Computed values

Calculations on Al₈CuMo₂Ru (Pmm2, No. 25) with r²SCAN yield a density of states within about 0.4 eV of the Fermi level of 0.437 states/eV per atom.